{"formula": "amorphous InGaZnO4 with a low mass density of 5.53 g cm⁻³", "case": "Zn atom (neighbours O at 1.88, 1.91 and 2.00 Å; nearest metal Zn at 3.10 Å; 2.26 Å from the defect) at an O vacancy (charge +2; the missing O was bonded to 1 Ga and 2 Zn; nearest metals Zn at 2.3 Å, Ga at 2.3 Å, Ga at 3.0 Å, Zn at 3.2 Å and Ga at 3.8 Å)", "xc": "DFT (r2SCAN)", "remark": "not checked against measurements; a learned potential made the glass; includes a lasting rearrangement of the glass; without the cell's charged background, about 0.2 eV higher per unit of positive charge; with the core hole its sign may differ", "initial-state contribution to the Zn 1s binding energy shift from the average over Zn atoms in the defect-free film [eV]": 1.22, "ΔEB(Zn 1s, initial state) with respect to the same site in the defect-free cell [eV]": 0.95}
{"formula": "amorphous In-Zn oxide (In:Zn = 1:2)", "case": "Zn atom (bonded to 4 O; 2.33 Å from the defect) at interstitial H (charge -1; as H on metal; nearest metals Zn at 1.6 Å, In at 2.0 Å, Zn at 2.3 Å, Zn at 2.8 Å and In at 3.3 Å)", "xc": "DFT (r2SCAN)", "remark": "not checked against measurements; a learned potential made the glass; usually not the lowest form at this charge; without the cell's charged background, about 0.2 eV higher per unit of positive charge; with the core hole its sign may differ", "initial-state contribution to the Zn 1s binding energy shift from the average over Zn atoms in the defect-free film [eV]": -0.29, "ΔEB(Zn 1s, initial state) with respect to the same site in the defect-free cell [eV]": -0.15}
{"formula": "amorphous InGaZnO_x (In/Ga/Zn molar ratio 5/1/6)", "case": "Zn atom (bonded to 4 O; 3.71 Å from the defect) at an O vacancy (charge +2; the missing O was bonded to 2 In and 1 Ga; nearest metals In at 2.2 Å, Ga at 2.5 Å, Zn at 3.2 Å, Zn at 3.3 Å and In at 3.3 Å)", "xc": "DFT (r2SCAN)", "remark": "not checked against measurements; a learned potential made the glass; includes a lasting rearrangement of the glass; without the cell's charged background, about 0.2 eV higher per unit of positive charge; with the core hole its sign may differ", "initial-state contribution to the Zn 1s binding energy shift from the average over Zn atoms in the defect-free film [eV]": 0.30, "ΔEB(Zn 1s, initial state) with respect to the same site in the defect-free cell [eV]": 0.09}